Calculated properties

formula, theory, remark, result
reaction MoN* → Mo* + N* on Mo/N-terminated β-Mo2N(001), rev-vdW-DF2, "the saddle has no imaginary mode on a rigid slab; the barrier may be too low, as DFT didn't follow the whole path", "dTS(Mo-N), breaking bond 2.76 Å; net atomic Bader charges summed over the adsorbate in the transition state -0.79 e; ΔZPE‡ (forward) -0.02 eV"
the reaction MoO((CH3)3CN)* → MoO* + (CH3)3CN* on Mo(321), rev-vdW-DF2, -, "dTS(Mo-N), breaking bond 2.66 Å; abs(ν_imag) at the TS, rigid slab 152 cm⁻¹; net atomic Bader charges summed over the adsorbate in the transition state -1.56 e; ΔZPE‡ (forward) -0.02 eV"